Computed values

According to r²SCAN, Sb substituting for Si at the coincidence interface of Si-terminated CoSi2(111) with N-terminated wurtzite AlN(000-1) (substituting for Si 2.0 Å from the interface plane, one solute atom per 1.10 nm², matched at 9:13 surface cells, rotated by 13.9°, AlN strained by 0.7% and 0.7%) (remark: not checked against measurements; an idealized interface, with no sites tried inside the AlN; the solute relaxes over 1 Å off that site) has an E_seg vs. substitutional solute in bulk CoSi₂ (E_seg < 0: segregation favored) of -0.42 eV.
At the RPBE level, Ti substituting for Si at the coincidence interface of Si-terminated CoSi2(111) with Ti(0001) (one solute atom per 0.86 nm², matched at 7:12 surface cells, rotated by 10.9°, Ti strained by -2.2% and -2.2%) (remark: not checked against measurements; an idealized interface, with no sites tried inside the Ti; the partner has distorted; the interface was relaxed in a higher electronic state) shows a min E_seg vs. substitutional solute in bulk CoSi₂ (E_seg < 0: segregation favored) of -0.30 eV.
According to r²SCAN, the Cu_Si substitutional defect at the coincidence-site-lattice interface of Si-terminated CoSi₂(111) and Ru(0001) (one solute atom per 0.86 nm², matched at 7:13 surface cells, rotated by 5.2°, Ru strained by 2% and 2%) (remark: not checked against measurements; an idealized interface, with no sites tried inside the Ru) has a min E_seg vs. substitutional solute in bulk CoSi₂ (E_seg < 0: segregation favored) of -0.49 eV.
According to r²SCAN, Ag substituting for Co at the coincidence interface of Si-terminated CoSi2(111) with Ta-terminated WC-type TaN(0001) (one solute atom per 0.86 nm², matched at 7:12 surface cells, rotated by 10.9°, TaN strained by -2.2% and -2.2%) (remark: not checked against measurements; an idealized interface, with no sites tried inside the TaN) has a min E_seg vs. substitutional solute in bulk CoSi₂ (E_seg < 0: segregation favored) of -0.59 eV.
At the r²SCAN level, S substituting for Co at the Σ3 (112)[1-10] symmetric tilt grain boundary in fluorite CoSi2 (substituting for Co 1.1 Å from the boundary plane, one solute atom per 1.04 nm²) (remark: not checked against measurements) shows an E_seg vs. substitutional solute in bulk CoSi₂ (E_seg < 0: segregation favored) of -0.44 eV.
At the rev-vdW-DF2 level, CoSi₂(111)/bilayer graphene coincidence interface with Si-terminated CoSi₂, Sb on a Si site (one solute atom per 1.10 nm², matched at 3:7 surface cells, rotated by 10.9°, graphene strained by 0.1% and 0.1%) (remark: not checked against measurements; an idealized interface, with no sites tried inside the graphene) shows a min E_seg vs. substitutional solute in bulk CoSi₂ (E_seg < 0: segregation favored) of -2.05 eV.